Mo(110)/ML SnSe by r2SCAN+rVV10 (remark: the sheet didn't stay whole) -> sheet-to-surface distance 2.022 angstrom
Al0.0625Ga0.9375As0.0625Sb0.9375/InP0.6875Sb0.3125 on GaSb(001) by HSE06+SOC -> conduction band discontinuity ΔEc (positive if higher in InP0.6875Sb0.3125) -0.375 eV, calculated energy gap of InP0.6875Sb0.3125 0.573 eV
alpha-Cu2O7P2 in C2/c, at a temperature of 300 K by DFT-r2SCAN -> lattice thermal conductivity 3.8 W/m-K, isotopically pure lattice thermal conductivity 3.8 W/m-K, phonon thermal conductivity for a grain size of 100 nm 3.1 W/m-K, phonon thermal diffusivity Dph 1.5 mm²/s, heat-capacity-weighted relative anharmonic linewidth (% of phonon frequency) 2.4
KP2PtRb in Cmcm by r2SCAN+rVV10 shifted to the HSE06 gap -> 589 nm absorption coefficient due to k-conserving transitions 18 per μm
La4PtRh in C2/c by DFT-r2SCAN -> principal component of the electric field gradient at the platinum site 22.7 ×10²¹ V/m², electric field gradient asymmetry η at the platinum nucleus 0.78
Ba3N2OZn in P4/mmm, point defect C_N by r2SCAN with HSE06 band edges -> ΔEb (classical, nonradiative hole capture, q = -1) 0.11 eV
BaZnIrO5 in C2/c by DFT-r2SCAN -> principal component of the electric field gradient at the iridium site 11.9 ×10²¹ V/m², electric field gradient asymmetry η at the iridium nucleus 0.90, Ir NQCC (absolute value) 234 MHz, highest-frequency Ir NQR line 132 MHz
CaClHO in P6_3mc, point defect Mn_Ca, in the growth environment that most promotes this defect by r2SCAN with HSE06 band edges -> defect formation energy of the 0 charge state for EF at the valence band edge 0.34 eV
Pd(111) on LiTaO3(11−20) by r2SCAN+rVV10 (remark: this method failed a lab check: a work of adhesion's change between two substrates) -> interfacial work of separation 1.01 J m-2, Wad (capped at 2γ_metal) 1.01 J m-2, equilibrium contact angle 118 °
AgCrGeSe3 in Cmcm by DFT-r2SCAN -> Néel temperature TN 50 K, magnetic ordering temperature in the mean-field approximation 121 K, paramagnetic Curie temperature θp 55 K, magnon bandwidth 43 meV, maximum magnon propagation speed 4.4 km/s, slowest spin-wave velocity vsw 1.7 km/s
fergusonite LuNbO4 by r2SCAN with HSE06 band edges (remark: only lower bounds) -> EC − EF at the n-type dopability limit 0.37 eV
MnGe in P63/mmc by r2SCAN+SOC -> magnetic anisotropy energy density -0.057 MJ/m³, MCA energy -0.012 meV per magnetic atom
PtSiYb in Pnma by DFT-r2SCAN -> principal component of the electric field gradient at the platinum site 19.1 ×10²¹ V/m², electric field gradient asymmetry η at the platinum nucleus 0.25
Ir2NiZn5 in I4/mmm, Mössbauer hyperfine parameters of 193Ir by DFT-r2SCAN -> quadrupole splitting (QS) at the Ir site 1.29 mm/s, principal component of the electric field gradient at the iridium site 8.36 ×10²¹ V/m², electric field gradient asymmetry η at the iridium nucleus 0.02
IrTa2Ti in P4_2/mmc, Mössbauer hyperfine parameters of 193Ir by DFT-r2SCAN -> quadrupole splitting (QS) at the Ir site -1.27 mm/s, principal component of the electric field gradient at the iridium site -7.51 ×10²¹ V/m², electric field gradient asymmetry η at the iridium nucleus 0.79
C8H10FeO4 in P-1 by r2SCAN+SOC -> magnetic anisotropy energy density 0.030 MJ/m³, MCA energy 0.039 meV per magnetic atom